First-principles data

According to r²SCAN+rVV10, Bi2MgS4 (Cm, monoclinic) has a ρ of 5.39 g/cm3, an energy relative to competing phases of 67 meV per atom and a crystal binding energy relative to isolated atoms of 3.47 eV atom⁻¹.